Simulation summary

Calculations on AgMgAuHfO4 [#51] with DFT-r2SCAN yield a theoretical VBM–CBM gap of 1.98 eV.

Calculations on La5Sn3Se [#193] with r²SCAN+rVV10 yield a theoretical VBM–CBM gap of 0.00 eV.